* amorphous InGaZnO4 with a low mass density of 4.75 g cm⁻³, O atom (neighbours Zn at 1.90 Å (which has 4 O), Zn at 1.95 Å (4 O), In at 2.08 Å (5 O), Zn at 2.15 Å (3 O); 3.63 Å from the defect) at an O vacancy holding one H (charge +1; as H on metal; the missing O was bonded to 2 In and 1 Ga; nearest metals Ga at 1.9 Å, In at 2.4 Å, In at 2.9 Å, Zn at 3.3 Å and Zn at 4.0 Å): HSE06 on r2SCAN geometries (remark: such values missed their lab check; a learned potential made the glass; the sign means little, as η is near 1) ¹⁷O quadrupolar coupling constant C_Q -2.52 MHz, quadrupolar asymmetry parameter η_Q 0.93